MACE-MPA-0 (machine-learned potential) run on UFeSi (Pnma), (010) surface, 3.8 Å film finished: surface energy = 1.60 J/m²
r²SCAN run on Pd4BiSe (C2/m) finished: density of states within about 0.4 eV of the Fermi level = 0.478 states/eV per atom
r²SCAN run on Pt2NiCuAl2 (R3m), V_{Al}^{0} defect (site 1 of 2), 24-atom supercell, referenced to the pure elements finished: defect formation energy = 2.92 eV
r²SCAN+rVV10 run on SnGeBi2Te5 (R3m), S substituting for Te (next to 6 Bi), 1 in 20 finished: calculated gap between filled and empty levels = 0.181 eV
MS-PBEl run on Y2CuAl3 (P3m1), Ag_{Cu} defect, site fraction 1/4 (remark: doubtful: it includes the strain energy of another functional's geometry) finished: substitution energy = -0.17 eV
r²SCAN+SOC run on Ti4GaN2 (Cmcm), O_{N} defect, dopant: O, 25% finished: density of states within about 0.4 eV of the Fermi level = 0.490 states/eV per atom
HSE run on CoIn4 (Pm-3m) finished: Poisson's ratio (Hill average) = 0.352
HSE run on Cd2Zn3S2Te3 (R3m), (11-20) surface, 4.2 Å film finished: calculated band gap = 3.12 eV
r²SCAN run on Ga3NAsSb (Cm), V_{Ga}^{0} defect (site 1 of 3), 36-site supercell finished: largest shift of a host atom = 0.442 Å
optB88-vdW run on Co3Si (P63/mmc), W_{Si} defect, site fraction 1/6 finished: density of states within about 0.4 eV of the Fermi level = 1.251 states/eV per atom
r²SCAN run on La9In3O2 (P-3m1), In_{i}^{0} defect, 28-site supercell finished: largest shift of a host atom = 0.896 Å
r²SCAN run on W2RhCo (I4/mmm), Ag substituting for Rh, 1 in 8 finished: lattice constant a = 3.792 Å, lattice constant c = 7.715 Å, mean distance from the doped site to its 12 nearest neighbours = 2.723 Å, change in volume per atom = 0.585 %